Simulation summary

Within Boltzmann equation in r²SCAN, BaSrCoN₂ in C2/m (remark: without scattering by spins) is found to have a κ_ph anisotropy ratio (max/min, 300 K, r2SCAN-BTE) of 1.42, a lowest principal lattice thermal conductivity at 300 K from the phonon Boltzmann equation with r2SCAN force constants of 1.90 W/m·K and an avg. lattice thermal conductivity (LTC) at 300 K with the r2SCAN meta-GGA of 2.27 W/m·K.
Ge5Te6 in R-3m was studied in r²SCAN+rVV10, where its formation energy from the elements equals -0.04 eV per atom.
Within r2SCAN, SrAg2Au4 in I4/mmm is found to have a net magnetic moment μ of 0.00 μB/atom.
Gd₂MoO₆ in I4₁/acd was studied in r²SCAN+U, where its net magnetic moment μ equals 0.00 μB/atom.
Within r2SCAN, the (100) surface of Mn3Co4Ge in I4/mmm is found to have a work function Φ of 4.45 eV.
Within r2SCAN, GdCo₃Ga₂ in P6/mmm (remark: the magnetic order is undecided) is found to have a net magnetic moment μ of 0.66 μB/atom.
Within r2SCAN, CaPd₂Au₃ in P6/mmm is found to have a calculated electronic band gap of 0.00 eV.
Within r2SCAN, kagome FeSn in P6/mmm is found to have a net magnetic moment μ of 1.20 μB/atom.
Within r²SCAN+rVV10, a (011) slab of Pb₂P₂Se₆ in P2₁/c is found to have a surface energy σ of 0.27 J m-2.
ZrSiO₃ in R-3 (temperature: 300) was studied in PBEsol, where its largest principal value of the PBEsol BTE lattice thermal conductivity tensor at 300 K equals 7.24 W/m·K, its PBEsol-BTE mean phonon thermal conductivity at 300 K neglecting phonon-isotope scattering equals 7.27 W/m·K, its relative contribution of four-phonon processes to the scattering of heat-carrying modes at 300 K, from the Boltzmann transport equation with the PBEsol functional equals 4.4 %, its phonon mean free path at 50% cumulative lattice thermal conductivity at 300 K (BTE, PBEsol) equals 40.1 nm, its κ_lat (a axis, 300 K, PBEsol BTE) equals 7.24 W/m·K and its κ_ph,b (300 K, PBEsol BTE) equals 7.24 W/m·K.
Bi2InSe4 in R-3m was studied in Meep, on r²SCAN+rVV10, where its wire-grid extinction ratio (ER) at λ = 193 nm equals 7.0 dB and its 193 nm transmittance as a wire-grid polarizer equals 21 %.
A (3-2-12) slab of keithconnite (Pd₂₀Te₇) was studied in r2SCAN, where its surface energy σ equals 0.88 J m-2.